First-principles data

r2SCAN0 gives Pb₇S₂Se₂Te₃ (C2/m) a cell volume per atom of 30.6 Å3/atom.

SOGGA11 predicts that CdTl2SiSe4 (I-42m) (remark: doubtful: it relaxed to a cell whose proportions differ from the given one's by over 8%) has a cell volume per atom of 39.7 Å3/atom.

r2SCAN+rVV10 predicts that MgAg2SiS4 (I-4) has a cell volume per atom of 21.3 Å3/atom.

PET-OMAD-S+D3(BJ) (machine-learned potential) gives Pt₂TiS₃Se₃ (Cm) ((001) plane strained biaxially by -2.25%) a cell volume per atom of 17.9 Å3/atom.

PET-OMat-S (machine-learned potential) gives VInF3 (Pm-3m) (-1% biaxial strain in the (111) plane) a cell volume per atom of 15.4 Å3/atom.

PET-OMat-S (machine-learned potential) gives WNbSiP (Imm2) a cell volume per atom of 15.7 Å3/atom.

MACE-MPA-0 (machine-learned potential) predicts that GaCdZr₄ (I422) has a cell volume per atom of 21.8 Å3/atom.

AM05 predicts that LuY3Ag2 (P4/mmm) has a cell volume per atom of 25.3 Å3/atom.

DFT-r2SCAN predicts that SrCa2O3 (P-3m1) (at 2 GPa) has a cell volume per atom of 14.7 Å3/atom.

HSE12s gives SnGe₃C₂ (Cm) (at a pressure of 2 GPa) a cell volume per atom of 15.9 Å3/atom.

DFT-PBEsol gives AlGa₂P₂As (P3̄m1) a cell volume per atom of 17.1 Å3/atom.

DFT-r2SCAN predicts that Sr2HfZrO6 (I4/m) has a cell volume per atom of 13.8 Å3/atom.

optB86b-vdW+U gives Cu₂La₄O (I4/mmm) a cell volume per atom of 25.1 Å3/atom.

r2SCAN+D3(BJ) predicts that AsH (Ama2) has a cell volume per atom of 16.7 Å3/atom.

BEEF-vdW predicts that Ta3WAs4 (C2) has a cell volume per atom of 17.4 Å3/atom.

MS-B86bl predicts that CuAlSeS (Cm) has a cell volume per atom of 20.4 Å3/atom.